Calculations on a Zn atom (bonded to 4 O; 2.48 Å from the defect) at interstitial H (charge -1; as a hydroxyl; nearest metals Zn at 2.5 Å, In at 2.9 Å, Ga at 3.3 Å, Ga at 3.4 Å and Zn at 3.6 Å) in low-density non-crystalline InGaZnO₄ (mass density 4.75 g/cm³) with HSE06 on r²SCAN geometries (remark: such values missed their lab check; a learned potential made the glass; it may ionize in a larger cell; metals trap two of the electrons, and in HSE06 such forms are almost never as stable as charge +1; the sign means little, as η is near 1) yield a ⁶⁷Zn quadrupole coupling constant (C_Q) of 20.1 MHz.
Calculations on an O atom (bonded to 2 In and 1 Zn; 3.77 Å from the defect) at interstitial H (charge -1; as H on metal; nearest metals Zn at 1.7 Å, Ga at 1.8 Å, In at 2.6 Å, Ga at 3.2 Å and Zn at 3.2 Å) in a-In–Ga–Zn–O with cation ratio In:Ga:Zn = 3:1:2 with DFT-r2SCAN (remark: such values missed their lab check; a learned potential made the glass; usually not the lowest form at this charge) yield a NQCC C_Q for ¹⁷O of 4.16 MHz and a quadrupolar asymmetry of 0.52.
With PBEsol on r²SCAN+rVV10 geometries, we obtain for an unsupported (1̄11) nanosheet comprising 6 cationic layers of m-HfO₂ (P21/c) (bare, doped with 1 Ta for Hf and 1 N for O per 44 Å² cell, dopants in the outermost cation layer) (remark: not checked against measurements) a solution energy (taking up monoclinic TaON and giving off monoclinic HfO2) of 0.078 eV per Ta and a vacuum-level offset of the doped film minus that of the undoped film (dopant-side face relative to the opposite face) of -0.25 eV.
Calculations on Feᵢ migration in monoclinic HfO₂ (#14) (path: the lowest for long-range travel within one plane, charge 0) with DFT-HSE06 (remark: the supercell may bias an open shell's anisotropy; not checked against measurements) yield a slope of migration energy vs. tensile biaxial strain in the (001) plane of -151 meV/% and a strain derivative of the migration barrier for uniaxial stress along [100] (tensile strain positive) of -24 meV/%.
With DD-PBE0 on HSE06 geometries, we obtain for the C–N complex (CSi–NO) in low quartz (O₂Si) (charge 0, spin 1/2, about C1 symmetry, nucleus: O with 2 Si at 1.61 Å, 2.74 Å from the atom with the most spin) a ¹⁷O Fermi contact term of -4.44 MHz, a ¹⁷O anisotropic hfi parameter (A∥ − a)/2 of -4.52 MHz, an eQV_zz/h at the ¹⁷O nucleus of -5.58 MHz and a net spin within the atom's Voronoi cell of 0.023 electrons.
With RPBE//r²SCAN+rVV10, we obtain for the reaction Ni(CH3COO)* + CH3COOH(g) → Ni(CH3COO)2* + H* (on O) at a top Ni atom (originally bonded to 5 O) on bare NiO(100) (1.38 nm² cell) (remark: not checked against measurements) a ΔE_uptake of the ligand of 0.21 eV.
With optB86b-vdW on r²SCAN geometries, we obtain for vacancy-mediated migration of Si in AlCTi₂ (#194) (Al-site substitutional–vacancy pair, vacancy also on the Al site) (remark: the same calculation in r2SCAN missed its lab check; diffusion in real samples may be far faster) an E_a for diffusion, equilibrium c_v, vs. bulk Al of 3.75 eV.
With B2GP-PLYP-D3(BJ)//ωB97X-D3(BJ), we obtain for the gas-phase ion-pair formation e⁻ + Al(iBu)3 → Al(iBu)2⁻ + iBu⁺ (rearranged) + e⁻ (remark: not checked against measurements) a thermochemical threshold at 0 K of 8.81 eV.